First-principles data

* Na3Tl3HgCl8 in R-3m, No. 166: r2SCAN+rVV10 shifted to the HSE06 gap refractive index at long wavelengths 1.87, electronic permittivity 3.48, refractive index at 589 nm 1.92, birefringence at long wavelengths 0.052, birefringence at 589 nm 0.058, Abbe number 24
* NaBi3O2(AsO4)2 in P1: r2SCAN shifted to the HSE06 gap + SOC refractive index at 589 nm (at 57° from b) 2.08, refractive index at 589 nm (along c) 2.13, refractive index at 589 nm (at 32° from a) 2.18
* Ba2RhO4 in I4/mmm, No. 139: r2SCAN elastic constant (C11) 191 GPa, elastic constant (C12) 119 GPa, elastic constant (C13) 67.0 GPa, elastic constant (C33) 192 GPa, elastic constant (C44) 42.8 GPa, elastic constant (C66) 67.9 GPa
* BaMgZn2 in Pnma, No. 62: r2SCAN resistivity times mean free path along worst axis 34.1 ×10⁻¹⁶ Ω m²
* Fr2BePo2 in Ibam, No. 72: r2SCAN+rVV10 field gradient Vzz (Fr) -10.3 ×10²¹ V/m², field gradient's asymmetry (Fr) 0.78, field gradient Vzz (Be) 0.05 ×10²¹ V/m², field gradient's asymmetry (Be) 0.83, quadrupole coupling size (Be) 0.064 MHz, highest NQR line (Be) 0.035 MHz
* C17H21NO in P-1, No. 2: r2SCAN+rVV10 shifted to the HSE06 gap onset of direct absorption at 1 per μm 4.20 eV, computed onset above band gap 0.01 eV, onset of direct absorption at 10 per μm 4.25 eV, direct absorption at 589 nm 0.00 per μm, efficiency of an ideal solar cell 0.5 μm thick by direct absorption 0.0 %
* CoP2 in Pnnm: r2SCAN interband ε2 (0.5 eV) 0.86, interband ε2 (0.75 eV) 0.27, interband ε2 (1 eV) 0.10, interband ε2 (1.25 eV) 0.84, interband ε2 (1.5 eV) 6.6, interband ε2 (2 eV) 9.9
* Cr16SiC4 in C2/m: r2SCAN density 6.66 g/cm³
* 4H-ZnSe in P63mc: r2SCAN nearest neighbours (Zn–Se) 2.45 Å
* ZrPtAu in Cmcm, No. 63: r2SCAN elastic constant (C44) 61.2 GPa, elastic constant (C55) 34.7 GPa, elastic constant (C66) 71.1 GPa
* CaScMgIn in F-43m, No. 216: r2SCAN permittivity at 633 nm (ε1) -3.1, permittivity at 633 nm (ε2) 14
* Ti2Rh3Sn2 in R3m, No. 160: r2SCAN energy of formation -0.75 eV per atom
* MgHfIrZn in F-43m, No. 216: r2SCAN wavelength (dip in reflectance) 570 nm, reflectance (dip in reflectance) 32 %
* In7Sn3 in C2/m, No. 12: r2SCAN permittivity at 633 nm (ε1) -31, permittivity at 633 nm (ε2) 22
* Ca2LaYTe4 in P2/m, No. 10: r2SCAN+rVV10 resistivity times mean free path along worst axis 31.6 ×10⁻¹⁶ Ω m²
* Li6O(AsO4)I in F-43m, No. 216: r2SCAN mean electron mass 0.54 electron masses